DFT results

Rh1 Sn2 (space group I4/mcm, #140)
functional: SevenNet-0 (machine-learned potential)
largest normal-mode wavenumber at the simulation cell's Brillouin-zone center: 166.4 1/cm

WC-type ZrSe
functional: PBEsol
largest normal-mode wavenumber at the simulation cell's Brillouin-zone center: 254.2 1/cm

Pb2 Se5 Sn4 Te1 (space group C2, #5)
functional: PET-OMAD-S (machine-learned potential)
largest normal-mode wavenumber at the simulation cell's Brillouin-zone center: 135.9 1/cm
enthalpy of mixing ΔH_mix from the Immm end members PbSn₂Te₃ and PbSn₂Se₃: 5.111 meV/atom

Ir1 Ta1 Zr2 (space group Cmmm, #65)
functional: PET-MAD-S 1.6 (machine-learned potential)
largest normal-mode wavenumber at the simulation cell's Brillouin-zone center: 217.2 1/cm

Co2 Nb1 (space group Immm, #71)
functional: PET-OMat-S (machine-learned potential)
largest normal-mode wavenumber at the simulation cell's Brillouin-zone center: 282.2 1/cm

Cl4 Fe1 Li1 (space group Cmmm, #65)
functional: HSE06
largest normal-mode wavenumber at the simulation cell's Brillouin-zone center: 368.9 1/cm

As2 H2 O6 Zr1 (space group P3̄m1, #164)
functional: r2SCAN+D3(BJ)
largest normal-mode wavenumber at the simulation cell's Brillouin-zone center: 2303 1/cm

Si5Ge3 (space group Cm)
functional: PBEsol
largest normal-mode wavenumber at the simulation cell's Brillouin-zone center: 474.8 1/cm
ΔH_mix from the P63/mmc end members Si and Ge: 12.50 meV/atom